| compound | space group | case | experimental value | functional | remark | magnetic moment per atom [Bohr magnetons per atom] |
|---|---|---|---|---|---|---|
| Co-Pd-Fe compound Co₂PdFe₄ | I4mm | - | - | HSE | - | 2.30 |
| TiCo7 | P-6m2 | -0.75% biaxial strain in the (0001) plane | - | v2-sregTM | doubtful | 1.09 |
| barium iron palladium phosphide BaFePdP₂ | F222 | - | - | BLYP | - | 0.00 |
| Pb4MnSe2Te3 | I4mm | +1.2% biaxial strain in the (001) plane | - | WC | not the ground state | 0.50 |
| cobalt iron boride CoFe₇B₄ | Amm2 | - | - | GGA-PBEsol | - | 1.02 |
| Ni₂SiO₄ (nickel orthosilicate) | Fd3̄m | +3% biaxial strain in the (001) plane | - | HSE | - | 0.57 |
| CsCl-type uranium arsenide | - | - | - | r²SCAN | - | 1.48 |
| Fe-Al compound Fe₅Al₆ | Immm | +0.5% biaxial strain in the (010) plane | - | r²SCAN | - | 0.69 |
| VInSbF₆ | P3 | spins up-up-down | - | r2SCAN0 | - | 0.11 |
| AlB2-type MnB2 | P6/mmm | +1.12% shear strain between [1-100] and [0001] | unstrained MnB2 (AlB2 type, P6/mmm): saturation moment per atom = 0.0833 μB (bulk magnetic measurements) | AM05 | - | 0.00 |
| Ru-Pt-Ni-Co compound RuPt₂Ni₂Co₅ | P4mm | - | - | r²SCAN | - | 1.38 |
| Fe-Ni compound Fe₇Ni | Fm3̄m | - | - | HSE12s | not the ground state | 2.90 |
| manganese platinum antimonide MnPt₂Sb | I4/mmm | on the lattice of MnRh2Sb | - | optB86b-vdW+SOC | - | 0.97 |
| Co-Cu-Al compound Co₅CuAl₄ | P4/mmm | at 10 GPa | - | r2SCAN+rVV10 | - | 0.14 |
| Ti-W-Co-Cu compound TiWCo₉Cu | R3m | +0.75% uniaxial strain along [1-100] | - | GGA-PBEsol | - | 0.75 |
| Ni₂Si (dinickel silicide) | P6₃/mmc | on the lattice of Pt2Si | - | GGA-PBEsol | - | 0.00 |
| VWS3Se | P3m1 | at 8 GPa | - | r2SCAN+D3(BJ) | - | 0.14 |
| CrSCl (chromium sulfide chloride) | P3m1 | at 6 GPa | - | rev-vdW-DF2+SOC | - | 1.00 |
| Fe-Ir-Ga-Sn compound Fe₄Ir₂GaSn | P4̄m2 | on the lattice of Fe4Ir2GaGe | - | r²SCAN | - | 1.37 |
| Co-Ag-Cu compound Co₂AgCu | I4̄m2 | - | - | GGA-PBEsol | - | 0.77 |
| MnInAl2 | I4/mmm | - | - | DFT-LDA | - | 0.44 |
| Pu-Os compound PuOs₂ | P6₃/mmc | - | - | PBEsol+SOC | - | 1.27 |
| FeTe (iron(II) telluride) | Cmcm | on the lattice of VTe | - | r²SCAN | - | 0.00 |
| NiO (nickel(II) oxide) | P3m1 | - | - | GGA-PBEsol | - | 0.85 |
| Ce-Zn-Cd compound CeZnCd | P6₃/mmc | - | - | r²SCAN | - | 0.46 |
| C₁₆H₂₈CuN₂O₂ | C2/c | -1.5% biaxial strain in the (100) plane | - | mBEEF | - | 0.02 |
| calcium cobalt oxide Ca₃CoO | Pm3̄m | - | - | DFT-LDA | doubtful | 0.14 |
| Ir-Co compound Ir₅Co | Amm2 | spins parallel | - | LDA (VWN) | - | 0.19 |
| Er-Li-Au compound ErLi₂Au₃ | P4/mmm | on the lattice of LaLi2Au3 | - | DFT-LDA | - | 0.39 |
| strontium cobalt palladium oxide SrCoPdO₆ | P3̄1m | -1% uniaxial strain along [0001] | - | GGA-PBEsol | doubtful: two programs disagree under PBEsol | 0.22 |
| yttrium uranium oxide YUO₄ | P4/mmm | - | - | GGA-PBEsol | - | 0.17 |
| MoGeO₄ | Pmmm | - | - | SCAN+rVV10 | - | 0.21 |